Simulation summary

## splitting of the silicon model compound Si(OH)3-SiH3 at the Si-Si bond by the OH⁻ anion in water, 2 extra explicit H2O, [etchant] = 1 M, associative pathway
r2SCAN-D4/SMD//B3LYP-D4 results
remark: this method missed its lab check
Gibbs energy of the product complex relative to the separated reactants (25 °C): -121.7 kJ/mol

## the aqueous cleavage of the Si-N bond of Si(NHSiH3)2(OH)-NHSiH3 (a cluster model of silicon nitride) by HF with H3O⁺, 3 further explicit waters, etchant at 1 mol/L, its parts already together, associative path
PBE0-D3(BJ)/SMD//B3LYP-D4 results
remark: this method missed its lab check
Gibbs energy of the product complex relative to the separated reactants (25 °C): -56.4 kJ/mol

## hydrolytic scission of the Si–Si bond of the silicon model cluster SiH(SiH3)2-SiH3 in water with F⁻ assistance, 3 extra explicit H2O, [etchant] = 1 M, associative pathway
ωB97M-V/SMD//B3LYP-D4 results
remark: this method missed its lab check
Gibbs energy of the product complex relative to the separated reactants (25 °C): -28.1 kJ/mol

## aqueous cleavage of the Si-Si bond of SiH3-SiH3 (a cluster model of silicon) by F⁻, 3 extra explicit H2O, [etchant] = 1 M, associative pathway
ωB97M-V/C-PCM//B3LYP-D4 results
remark: this method missed its lab check
Gibbs energy of the product complex relative to the separated reactants (25 °C): -48.1 kJ/mol